HSE06 on r2SCAN geometries predicts that an O atom (bonded to 1 In and 2 Ga; 3.87 Å from the defect) at an O vacancy with two H 4.0 and 5.8 Å away (charge +2; as one H on metal and a hydroxyl; the missing O was bonded to 3 Ga; the metals nearest to the vacant site are Ga at 2.1 Å, Ga at 2.2 Å, Ga at 2.6 Å, Ga at 2.8 Å and Ga at 3.0 Å) in a-In-Ga-O (cation ratio In:Ga = 1:5) (remark: such values missed their lab check; a learned potential made the glass; includes a lasting rearrangement of the glass) has a ¹⁷O quadrupolar coupling constant C_Q of 6.09 MHz.

HSE06 on r2SCAN geometries predicts that an O atom (bonded to 3 In and 1 Ga; 2.60 Å from the defect) at an O vacancy holding one H (charge +1; as H on metal; the missing O was bonded to 4 In; nearest metals In at 2.0 Å, In at 2.3 Å, In at 2.4 Å, In at 2.5 Å and In at 3.3 Å) in amorphous In-Ga oxide (In:Ga = 2:1) (remark: such values missed their lab check; a learned potential made the glass; includes a lasting rearrangement of the glass) has a ¹⁷O quadrupolar coupling constant C_Q of -2.67 MHz.

r2SCAN meta-GGA predicts that an O atom (bonded to 2 Ga and 1 Zn; 3.97 Å from the defect) at an O vacancy (charge +2; the missing O was bonded to 2 Ga and 2 Zn; nearest metals Ga at 2.1 Å, Ga at 2.3 Å, Zn at 2.4 Å, Zn at 2.7 Å and Ga at 3.6 Å) in a-Ga-Zn-O (cation ratio Ga:Zn = 2:1) (remark: such values missed their lab check; a learned potential made the glass) has a ¹⁷O quadrupolar coupling constant C_Q of 4.58 MHz and a η (EFG) of 0.04.

HSE06 on r2SCAN geometries predicts that an O atom (bonded to 3 Ga; 3.73 Å from the defect) at interstitial H (charge -1; as H on metal; nearest metals Ga at 1.5 Å, In at 2.7 Å, Ga at 2.8 Å, Ga at 3.5 Å and Ga at 3.6 Å) in a-In-Ga-O (cation ratio In:Ga = 1:2) (remark: such values missed their lab check; a learned potential made the glass; usually not the lowest form at this charge; includes a lasting rearrangement of the glass) has a ¹⁷O quadrupolar coupling constant C_Q of 4.85 MHz.

LAK on r2SCAN geometries predicts that an O atom (bonded to 2 In, 1 Ga and 1 Zn; 3.01 Å from the defect) at interstitial H (charge -1; as a hydroxyl; nearest metals Ga at 2.5 Å, Ga at 2.5 Å, In at 2.6 Å, In at 2.7 Å and In at 2.8 Å) in amorphous multicomponent oxide with In, Ga and Zn cations in a mole ratio of 4:1:1 (remark: such values missed their lab check; a learned potential made the glass; the structure isn't a minimum in HSE06; metals trap two of the electrons, and in HSE06 such forms are almost never as stable as charge +1) has a ¹⁷O quadrupolar coupling constant C_Q of -0.88 MHz.

r2SCAN meta-GGA predicts that an O atom (bonded to 4 Zn; 2.76 Å from the defect) at an O vacancy (charge +2; the missing O was bonded to 1 Ga and 3 Zn; nearest metals Zn at 2.3 Å, Zn at 2.8 Å, Zn at 3.3 Å, Zn at 3.3 Å and Zn at 3.6 Å) in a-Ga-Zn-O (cation ratio Ga:Zn = 1:2) (remark: such values missed their lab check; a learned potential made the glass; includes a lasting rearrangement of the glass) has a ¹⁷O quadrupolar coupling constant C_Q of 2.10 MHz and a η (EFG) of 0.54.

LAK on r2SCAN geometries gives an O atom (bonded to 3 Ga; 3.00 Å from the defect) at an O vacancy (charge +2; the missing O was bonded to 3 Ga; nearest metals Ga at 1.5 Å, Ga at 2.0 Å, Ga at 2.8 Å, Ga at 3.0 Å and Ga at 3.4 Å) in amorphous Ga-Zn oxide (Ga:Zn = 5:1) (remark: such values missed their lab check; a learned potential made the glass) a ¹⁷O quadrupolar coupling constant C_Q of 5.84 MHz.

r2SCAN with semicore states predicts that an O atom (bonded to 3 In and 1 Ga at 1.88 to 2.36 Å) (the higher in coupling of 2 such) in a-In-Ga-O (cation ratio In:Ga = 1:1) (defect-free quenched configuration #7) (remark: such values missed their lab check; a learned potential made the glass) has a ¹⁷O quadrupolar coupling constant C_Q of 3.91 MHz.

r2SCAN meta-GGA predicts that an O atom (bonded to 1 In and 3 Zn; 2.73 Å from the defect) at two interstitial H from a split H2 (charge 0; as one H on metal and a hydroxyl; the metals nearest to either H are Zn at 1.6 Å, Zn at 1.7 Å, Zn at 2.5 Å, Zn at 2.5 Å and In at 2.7 Å) in amorphous In-Zn oxide (In:Zn = 1:3) (remark: such values missed their lab check; a learned potential made the glass; includes a lasting rearrangement of the glass) has a ¹⁷O quadrupolar coupling constant C_Q of -1.07 MHz and a η (EFG) of 0.70.

HSE06 on r2SCAN geometries gives an O atom (bonded to 1 In, 2 Ga and 1 Zn; 2.75 Å from the defect) at an O vacancy (charge 0; the missing O was bonded to 1 In and 2 Ga; nearest metals Ga at 1.4 Å, Ga at 1.5 Å, In at 3.3 Å, In at 3.4 Å and Ga at 3.5 Å) in amorphous multicomponent oxide with In, Ga and Zn cations in a mole ratio of 1:2:1 (remark: such values missed their lab check; a learned potential made the glass; includes a lasting rearrangement of the glass) a ¹⁷O quadrupolar coupling constant C_Q of 3.20 MHz.

r2SCAN with semicore states gives an O atom (bonded to 1 Ga and 2 Zn at 1.81 to 1.91 Å) in a-Ga-Zn-O (cation ratio Ga:Zn = 1:1) (defect-free quenched configuration #8) (remark: such values missed their lab check; a learned potential made the glass) a ¹⁷O quadrupolar coupling constant C_Q of 4.89 MHz.

r2SCAN meta-GGA predicts that an O atom (bonded to 2 In and 1 Zn; 3.28 Å from the defect) at interstitial H (charge -1; as H on metal; nearest metals Zn at 1.7 Å, Zn at 1.7 Å, Zn at 2.9 Å, Zn at 3.1 Å and Zn at 3.2 Å) in a-In-Zn-O (cation ratio In:Zn = 1:5) (remark: such values missed their lab check; a learned potential made the glass; usually not the lowest form at this charge) has a ¹⁷O quadrupolar coupling constant C_Q of 4.58 MHz and a η (EFG) of 0.31.

LAK on r2SCAN geometries gives an O atom (bonded to 3 In; 1.73 Å from the defect) at interstitial H (charge +1; as a hydroxyl; nearest metals In at 2.6 Å, In at 2.7 Å, In at 3.0 Å, In at 3.1 Å and In at 3.1 Å) in a-In-Zn-O (cation ratio In:Zn = 2:1) (remark: such values missed their lab check; a learned potential made the glass; includes a lasting rearrangement of the glass) a ¹⁷O quadrupolar coupling constant C_Q of -2.20 MHz.

LAK on r2SCAN geometries gives an O atom (bonded to 3 In and 1 Zn; 3.11 Å from the defect) at an O vacancy with one H 4.2 Å away (charge -1; as H on metal; the missing O was bonded to 4 Zn; the metals nearest to the vacant site are Zn at 1.5 Å, Zn at 1.7 Å, In at 2.1 Å, Zn at 2.7 Å and Zn at 3.3 Å) in amorphous multicomponent oxide with In, Ga and Zn cations in a mole ratio of 1:1:4 (remark: such values missed their lab check; a learned potential made the glass; it may ionize in a larger cell; metals trap two of the electrons, and in HSE06 such forms are almost never as stable as charge +1) a ¹⁷O quadrupolar coupling constant C_Q of -2.20 MHz.

HSE06 on r2SCAN geometries gives an O atom (of a hydroxyl; neighbours Zn at 2.06 Å (which has 4 O), In at 2.17 Å (5 O), In at 2.50 Å (6 O); H at 0.985 Å; 0.98 Å from the defect) at two interstitial H from a split H2 (charge 0; as one H on metal and a hydroxyl; the metals nearest to either H are Zn at 1.7 Å, Zn at 1.8 Å, Zn at 2.2 Å, In at 2.6 Å and In at 2.8 Å) in amorphous multicomponent oxide with In, Ga and Zn cations in a mole ratio of 2:1:3 (remark: such values missed their lab check; a learned potential made the glass) a ¹⁷O quadrupolar coupling constant C_Q of -4.70 MHz and a η (EFG) of 0.40.

HSE06 on r2SCAN geometries gives an O atom (bonded to 1 Ga and 3 Zn; 2.68 Å from the defect) at an O vacancy holding two H (charge 0; as two H on metals; the missing O was bonded to 2 Ga and 1 Zn; nearest metals Ga at 1.8 Å, Zn at 2.0 Å, Ga at 2.8 Å, Zn at 3.2 Å and Zn at 3.3 Å) in amorphous Ga-Zn oxide (Ga:Zn = 1:5) (remark: such values missed their lab check; a learned potential made the glass; includes a lasting rearrangement of the glass) a ¹⁷O quadrupolar coupling constant C_Q of 3.50 MHz.

LAK on r2SCAN geometries gives an O atom (bonded to 4 Zn; 2.64 Å from the defect) at interstitial H (charge -1; as H on metal; nearest metals Zn at 1.7 Å, Ga at 1.7 Å, Zn at 2.5 Å, Zn at 2.9 Å and Zn at 3.1 Å) in amorphous multicomponent oxide with In, Ga and Zn cations in a mole ratio of 1:3:6 (remark: such values missed their lab check; a learned potential made the glass; usually not the lowest form at this charge) a ¹⁷O quadrupolar coupling constant C_Q of 1.08 MHz.

LAK on r2SCAN geometries predicts that an O atom (bonded to 4 In; 2.68 Å from the defect) at interstitial H (charge -1; as H on metal; nearest metals In at 1.8 Å, In at 1.9 Å, In at 3.0 Å, In at 3.1 Å and In at 3.1 Å) in amorphous In-Ga oxide (In:Ga = 3:1) (remark: such values missed their lab check; a learned potential made the glass; usually not the lowest form at this charge) has a ¹⁷O quadrupolar coupling constant C_Q of 2.60 MHz.

LAK on r2SCAN geometries predicts that an O atom (bonded to 2 In and 2 Zn; to 2 In, 1 Ga and 1 Zn without the defect; 2.41 Å from the defect) at interstitial H (charge +1; as a hydroxyl; nearest metals Zn at 2.5 Å, In at 2.6 Å, Zn at 2.7 Å, Ga at 2.9 Å and Zn at 2.9 Å) in amorphous multicomponent oxide with In, Ga and Zn cations in a mole ratio of 2:1:1 (remark: such values missed their lab check; a learned potential made the glass; includes a lasting rearrangement of the glass) has a ¹⁷O quadrupolar coupling constant C_Q of -0.54 MHz.

HSE06 on r2SCAN geometries predicts that an O atom (bonded to 3 In and 1 Zn; 2.66 Å from the defect) at an O vacancy with one H 4.4 Å away (charge +1; as H on metal; the missing O was bonded to 2 Ga and 1 Zn; the metals nearest to the vacant site are Ga at 1.8 Å, Ga at 2.0 Å, Zn at 2.7 Å, Zn at 2.9 Å and Zn at 3.2 Å) in amorphous InGaZnO4 (cooled at 3 K/ps) (remark: such values missed their lab check; a learned potential made the glass) has a ¹⁷O quadrupolar coupling constant C_Q of -1.57 MHz.

r2SCAN meta-GGA predicts that an O atom (bonded to 2 In and 1 Ga; 3.60 Å from the defect) at an O vacancy holding one H (charge +1; as H on metal; the missing O was bonded to 2 In and 2 Zn; nearest metals Zn at 1.7 Å, Zn at 1.8 Å, In at 2.5 Å, In at 2.7 Å and Zn at 3.6 Å) in amorphous multicomponent oxide with In, Ga and Zn cations in a mole ratio of 3:1:1 (remark: such values missed their lab check; a learned potential made the glass) has a ¹⁷O quadrupolar coupling constant C_Q of 6.04 MHz and a η (EFG) of 0.28.

LAK on r2SCAN geometries gives an O atom (bonded to 2 Ga at 1.82 to 1.85 Å) in amorphous multicomponent oxide with In, Ga and Zn cations in a mole ratio of 1:4:1 (defect-free quenched configuration #6) (remark: such values missed their lab check; a learned potential made the glass; the sign means little, as η is near 1) a ¹⁷O quadrupolar coupling constant C_Q of -4.43 MHz.

r2SCAN with semicore states predicts that an O atom (bonded to 2 In and 1 Ga at 1.83 to 2.18 Å) in amorphous multicomponent oxide with In, Ga and Zn cations in a mole ratio of 5:1:3 (defect-free quenched configuration #5) (remark: such values missed their lab check; a learned potential made the glass) has a ¹⁷O quadrupolar coupling constant C_Q of 5.37 MHz.

LAK on r2SCAN geometries predicts that an O atom (bonded to 1 Ga and 2 Zn at 1.82 to 1.89 Å) (the higher in coupling of 2 such) in amorphous multicomponent oxide with In, Ga and Zn cations in a mole ratio of 1:1:2 (defect-free quenched configuration #7) (remark: such values missed their lab check; a learned potential made the glass) has a ¹⁷O quadrupolar coupling constant C_Q of 5.22 MHz.